{"formula": "Li6CTe", "sg": "P-6m2", "xc": "PET-OMat-S (machine-learned potential)", "formation energy [eV/atom]": -0.1}
{"formula": "tetragonal ScYAl₂O₆", "sg": "I4̄2m", "xc": "MACE-MPA-0 (machine-learned potential)", "remark": "without LO-TO splitting", "highest zone-center phonon frequency [cm-1]": 795}
{"formula": "orthorhombic CoNiB", "sg": "Ima2", "case": "-1.5% biaxial strain in the (001) plane, other dimensions held", "xc": "DFT (PBE)", "net magnetic moment [μB/atom]": 0.1}
{"formula": "rhombohedral Sb", "sg": "R3̄m", "case": "+0.75% biaxial strain in the (11-20) plane", "xc": "DFT (PBE)", "remark": "doubtful: the k-mesh, or the interpolation on it, may be too coarse", "density of states within about 0.2 eV of the Fermi level [states/eV per atom]": 0.070}
{"formula": "rhombohedral ScAlO₃", "sg": "R3m", "xc": "GW (G0W0@PBE)", "calculated band gap [eV]": 4.8}
{"formula": "tetragonal Ba₂InNbO₆", "sg": "P4/mmm", "xc": "DFT (PBEsol)", "remark": "doubtful: the gap is so narrow that the bands may be crossed or inverted", "calculated smallest direct gap [eV]": 1.456}
{"formula": "orthorhombic Cd₃SbAs", "sg": "Cmme", "case": "at 4.5 GPa", "xc": "DFT (PBEsol)", "density of states within about 0.2 eV of the Fermi level [states/eV per atom]": 0.283}
{"formula": "tetragonal CdCuO₂", "sg": "P4̄m2", "xc": "DFT (PBE)", "density of states within about 0.2 eV of the Fermi level [states/eV per atom]": 0.264, "mean Fermi velocity [10⁵ m/s]": 4.514, "shear modulus (Hill average) [GPa]": 35.47, "Young's modulus (Hill average) [GPa]": 97.02, "elastic constant C11 [GPa]": 244.9, "elastic constant C12 [GPa]": 194.9}
{"formula": "hexagonal Al₂NP", "sg": "P6̄m2", "xc": "PBE0", "calculated smallest direct gap [eV]": 2.481}
{"formula": "orthorhombic MnNiGaO₄", "sg": "Imma", "xc": "r2SCAN meta-GGA", "net magnetic moment [μB/atom]": 0.9}
{"formula": "hexagonal MgSiN₂", "sg": "P6̄m2", "xc": "PET-OMAD-S (machine-learned potential)", "remark": "doubtful: it includes the strain energy of another functional's geometry", "formation energy [eV/atom]": 0.4}
{"formula": "monoclinic Cd₄SSeTe₂", "sg": "Pm", "xc": "PET-OMat-S+D3(BJ) (machine-learned potential)", "formation energy [eV/atom]": -0.5}
{"formula": "PbSiCSn", "sg": "Pmm2", "case": "on the lattice of GeSiCSn", "xc": "DFT (PBEsol)", "density of states within about 0.2 eV of the Fermi level [states/eV per atom]": 0.255, "mean Fermi velocity [10⁵ m/s]": 8.641}
{"formula": "orthorhombic RuCo₂NiSi₈", "sg": "Pmmm", "case": "+0.75% biaxial strain in the (001) plane", "xc": "r2SCAN meta-GGA", "lattice constant a [Å]": 3.781, "lattice constant b [Å]": 5.606, "lattice constant c [Å]": 7.506, "density [g/cm³]": 5.242, "mean distance to the nearest neighbour [Å]": 2.318, "shortest distance from Ru to its first shell of neighbours [Å]": 2.424}
{"formula": "trigonal PbBr₂", "sg": "P3m1", "xc": "rVV10", "elastic constant C33 [GPa]": 21.33, "elastic constant C44 [GPa]": 8.93, "Poisson's ratio (Hill average)": 0.323}
{"formula": "CoGe", "sg": "P63/mmc", "xc": "DFT (PBEsol)", "remark": "doubtful: it includes the strain energy of another functional's geometry", "energy relative to the C2/m structure [meV/atom]": 83.07}
{"formula": "tetragonal CrReO₆", "sg": "P4/mmm", "xc": "DFT (PBE)", "lattice constant a [Å]": 3.707, "lattice constant c [Å]": 7.404, "density [g/cm³]": 5.453, "mean distance to the nearest neighbour [Å]": 1.848, "shortest distance from Cr to its first shell of neighbours [Å]": 1.854, "longest distance from Cr to its first shell of neighbours [Å]": 1.864}
{"formula": "trigonal ordered Mg₀.₅Cd₀.₅S", "sg": "P3m1", "xc": "vdW-DF", "volume [Å³/atom]": 25}
{"formula": "monoclinic Ga₄Al₄NP₇", "sg": "Cm", "xc": "DFT (PBE)", "lattice constant a [Å]": 24.94, "lattice constant b [Å]": 3.821, "lattice constant c [Å]": 6.581, "density [g/cm³]": 3.283, "mean distance to the nearest neighbour [Å]": 2.271, "β of the conventional cell [°]": 94.91}
{"formula": "trigonal ordered HgS₀.₅Te₀.₅", "sg": "P3m1", "case": "-1% uniaxial strain along [0001]", "xc": "Stillinger-Weber (force field)", "energy relative to the unstrained cell [meV/atom]": 0.503, "uniaxial stress, positive in tension [GPa]": -0.562}
{"formula": "Sc2BiAlO6", "sg": "R3", "xc": "RPBE", "formation energy [eV/atom]": -2.7}
{"formula": "BiSbTe3", "sg": "R3m", "xc": "PBE+D3(BJ)", "volume [Å³/atom]": 32}
{"formula": "NaLiFe2O4", "sg": "P2/m", "xc": "MACE-MPA-0 (machine-learned potential)", "remark": "without LO-TO splitting", "highest zone-center phonon frequency [cm-1]": 532}
{"formula": "orthorhombic Hf₃SiO₈", "sg": "Immm", "case": "-2.25% biaxial strain in the (100) plane", "xc": "r2SCAN meta-GGA", "longest distance from Si to its first shell of neighbours [Å]": 1.865, "strain normal to the (100) plane [%]": 1.419}